First-principles data

AlV2N (#194) was studied in r2SCAN meta-GGA, where its electrons per atom (filled shells, V 3d) equals 3.8, its band centre from the Fermi level (filled shells, V 3d) equals -2.54 eV, its electrons per atom (filled shells, Al 3p) equals 2.3, its band centre from the Fermi level (filled shells, Al 3p) equals -3.67 eV, its electrons per atom (filled shells, N 2p) equals 4.1 and its band centre from the Fermi level (filled shells, N 2p) equals -6.37 eV.
In the lab, Hg3ZrSe2Br6 (phase not stated) shows a density of 6.16 g/cm³ (calculated from lattice parameters, X-ray density). Hg3ZrSe2Br6 (P21/c) was studied in r²SCAN+rVV10, where its shear modulus equals 10.4 GPa, its Young's modulus equals 27.3 GPa, its Poisson ratio equals 0.31, its density equals 6.20 g/cm³, its hydrostatic bulk modulus equals 23.1 GPa and its universal anisotropy index equals 1.1.
Within r2SCAN meta-GGA, Mo6W5Nb (#71) is found to have a colour CIELAB (L*) of 79, a colour CIELAB (a*) of 2, a colour CIELAB (b*) of -2 and a colour CIELAB (C*) of 3.
Within r2SCAN meta-GGA, RuCo3La2P4 (#115) is found to have a states at the Fermi level per eV per atom of its element (La 5d) of 0.48, a states at the Fermi level per eV per atom of its element (La 4f) of 0.081, a states at the Fermi level per eV per atom of its element (Co 3d) of 0.52, a states at the Fermi level per eV per atom of its element (Ru 4d) of 0.58 and a states at the Fermi level per eV per atom of its element (P 3p) of 0.20.
In3AuPt2Sc3 (#189) was studied in r2SCAN meta-GGA, where its states at the Fermi level per eV per atom of its element (Sc 3d) equals 0.60, its states at the Fermi level per eV per atom of its element (Pt 5d) equals 0.13, its states at the Fermi level per eV per atom of its element (Au 5d) equals 0.037, its states at the Fermi level per eV per atom of its element (In 5s) equals 0.012 and its states at the Fermi level per eV per atom of its element (In 5p) equals 0.28.
Within r²SCAN + spin-orbit coupling, ScCuCaTe2S (#63) is found to have a valence spin splitting of 0.00 meV, a valence spin splitting coefficient α of 0.00 eV Å, a conduction spin splitting of 0.00 meV and a conduction spin splitting coefficient α of 0.00 eV Å.
MgRh2Cu (P4/mmm) was studied in r2SCAN meta-GGA, where its net moment equals 0.22 μB per atom.
Bi2Pd3Te2 (#12) was studied in r2SCAN meta-GGA, where its resistivity times mean free path along worst axis equals 30.5 ×10⁻¹⁶ Ω m².
Au2Pd7Ta3 (#139) was studied in r2SCAN meta-GGA, where its unscreened plasma energy of free electrons equals 3.97 eV, its least unscreened plasma energy over polarisations equals 2.55 eV, its lowest plasmon equals 21.20 eV, its sunlight absorbed by an opaque piece equals 47 %, its daylight through a 10 nm film equals 16 % and its width of hyperbolic range equals 0.00 eV.
Within r²SCAN shifted to the HSE06 gap + spin-orbit coupling, Rb3B12H12At (#166) is found to have a refractive index at 589 nm (across c) of 1.83 and a refractive index at 589 nm (along c) of 1.82.
Within r2SCAN meta-GGA, Ni3Sb2S2 (I213) is found to have an electrons per atom (filled shells, S 3p) of 4.6 and a band centre from the Fermi level (filled shells, S 3p) of -4.51 eV.
Within r2SCAN meta-GGA, SnRu2U2 (#127) is found to have a permittivity at 633 nm (ε1) of 2.5 and a permittivity at 633 nm (ε2) of 33.
Ga3MgY2 (#69) was studied in r2SCAN meta-GGA, where its volume equals 21.2 Å³ per atom.
Within r2SCAN meta-GGA, Ga3Pt12Nb (#123) is found to have a states at the Fermi level of 0.48 per eV per atom.
Within r²SCAN+rVV10, MnSbSe2I (#12) is found to have a mean Bader charge (Mn) of 1.17 e, a mean Bader charge (Sb) of 1.02 e, a mean Bader charge (Se) of -0.81 e and a mean Bader charge (I) of -0.57 e.
Within r2SCAN meta-GGA, PbFr2O3 (#63) is found to have a volume of 23.8 Å³ per atom.